DFT results

Cs4ClF3 (space group Pm-3m) by WC (remark: doubtful: it includes the strain energy of another functional's geometry) → excess enthalpy over a mechanical mixture of Fm-3m CsF and Fm-3m CsCl 83.83 meV atom⁻¹